First-principles data

compound; space group; functional; result
YCoIrGe2; I-4m2; r²SCAN; formation energy from the elements -0.68 eV/atom
ScSnMoO6; P42nm, #102; HSE; max abs(m) in Mo atomic spheres 0.53 μB
CeCo2Si2; I4/mmm, #139; r²SCAN; "m(Ce) -0.69 μB; m(Co) 0.73 μB"
AgNb3S6; P63/mcm, #193; r²SCAN; "average partial charge on silver by Bader partitioning 0.58 e; average partial charge on niobium by Bader partitioning 1.68 e; average partial charge on sulfur by Bader partitioning -0.94 e"
KAgHgCl4; P21/m, #11; r2SCAN+rVV10; "average partial charge on potassium by Bader partitioning 0.87 e; average partial charge on silver by Bader partitioning 0.57 e; average partial charge on mercury by Bader partitioning 0.90 e; average partial charge on chlorine by Bader partitioning -0.59 e"
Cu5CdBr12; C2/m, #12; r2SCAN+U+rVV10; mean atomic volume 25.5 Å³/atom
Sc2Ni2Si; Immm, #71; r²SCAN; "elastic tensor component C44 27.9 GPa; elastic tensor component C55 22.8 GPa; elastic tensor component C66 89.2 GPa"
Sr2YAg2; P4/mbm, #127; r²SCAN; mean atomic volume 31.5 Å³/atom
Ba2AlSnSe5; Cmc21, #36; r2SCAN+rVV10; density of electronic states at εF 0.44 per eV per atom
AcAgMo2O8; P-3m1, #164; r²SCAN; "m*_DOS (electrons) 13 m₀; effective density of states for electrons at T = 300 K 1.1e+21 cm^-3; energy separation to the next conduction band 0.00 eV; mh* (DOS) 38 m₀; valence band effective density of states Nv at 300 K 5.8e+21 cm^-3; E(VB) − E(VB−1) 0.00 eV"
chalcopyrite-type zinc tin antimonide; -; r2SCAN+rVV10; "average partial charge on zinc by Bader partitioning 0.32 e; average partial charge on tin by Bader partitioning 0.36 e; average partial charge on antimony by Bader partitioning -0.34 e"
Y5Ir2In; I4/mcm, #140; r²SCAN; net magnetic moment μ 0.06 μB/atom
ZrTiCoPd; P4mm, #99; r²SCAN; "real part of the relative permittivity at 633 nm -1.6; ε2 at 633 nm 18"
Mg2Ni2PtZn5; P4/mbm, #127; r²SCAN; "width of the photon-energy range with hyperbolic dispersion 0.00 eV; mean imaginary dielectric constant ε₂ due to interband transitions at wavelengths of 800 to 2500 nm 39"
ScZrNiRu; F-43m; r²SCAN; net magnetic moment μ 0.00 μB/atom
Sc5Al2; R-3m, #166; r²SCAN; formation energy from the elements -0.27 eV/atom